DFT results

* Ca2Y3N4 (space group R-3m, no. 166): PBEsol magnetization M 0.00 Bohr magnetons per atom
* CsRu(CN)3 (space group Fm-3m): r2SCAN+rVV10 ΔHf -0.26 eV atom⁻¹
* PbBi2Te2Se2 (space group R-3m), (01-15) surface: r2SCAN+rVV10 surface energy σ 0.51 J m⁻²
* TlBaLaSi3O9 (space group Cc, no. 9): r2SCAN ρ_calc 4.83 g/cm³, decomposition energy (negative if stable) 57 meV per atom, E_coh per atom 6.18 eV atom⁻¹
* orthorhombic ZnSnN2 (space group Pna2_1, no. 33), temperature: 300: r2SCAN phonon thermal conductivity κph in the direction where it is highest, from the Boltzmann equation with r2SCAN at room temperature 45.52 W/m·K, average lattice thermal conductivity κL at room temperature without isotope scattering (Boltzmann transport equation, r2SCAN) 51.78 W/m·K, four-phonon contribution to the total scattering rate of heat-carrying phonons at room temperature (BTE, r2SCAN) 5.5 %, mean free path above which phonons carry half of the heat at room temperature (Boltzmann transport, r²SCAN) 262.3 nm, κ_lat along the a axis at room temperature from the phonon Boltzmann equation in r2SCAN 43.53 W/m·K, BTE-calculated b-direction phonon thermal conductivity κph at room temperature in r2SCAN 43.90 W/m·K
* NiPtO3 (space group R-3, no. 148), temperature: 300: r2SCAN+U (remark: without scattering by spins) maximum directional κL at room temperature from the r2SCAN+U phonon Boltzmann transport equation 30.06 W/m·K, r2SCAN+U BTE mean phonon thermal conductivity at room temperature neglecting phonon-isotope scattering 26.68 W/m·K, κL along a at room temperature (BTE, r2SCAN+U) 30.06 W/m·K, lattice contribution to the thermal conductivity along b at room temperature (Peierls–Boltzmann equation, r2SCAN with a Hubbard U correction) 30.06 W/m·K, κL along c at room temperature (r2SCAN+U, phonon BTE) 18.86 W/m·K
* LiAl3B8 (space group P6/mmm, no. 191), spin-orbit: if heavy: linear response in r2SCAN electron-phonon interaction constant λ 0.40
* (0001)-oriented LiCu2Si3P3S3 surface (space group P31m, no. 157): r2SCAN (remark: may be polar) surface energy σ 0.66 J m⁻²
* Si2BP (space group I-42d): HSE06 computed bandgap energy 0.95 eV
* Hf2Al5Si (space group P-4m2): r2SCAN average volume per atom 16.5 Å³ per atom
* BiMg2O4 (space group Fd-3m): r2SCAN B0 134 GPa
* Cs2Cd5SnSe8 (space group P-42m, no. 111): r2SCAN+rVV10 average volume per atom 30.8 Å³ per atom
* Mg2Zn3O8H8Br4Cl2 (space group P-1, no. 2): HSE06 computed minimum direct band gap 2.95 eV, computed energy gap including spin-orbit interaction 2.79 eV
* Al3BC (space group P6_3/mmc, no. 194): r2SCAN computed minimum direct band gap 1.96 eV
* Li2SiS3 (space group Cmc21): r2SCAN computed bandgap energy 3.48 eV
* Co3Ni (space group P6_3/mmc, no. 194): r2SCAN ΔHf -0.02 eV atom⁻¹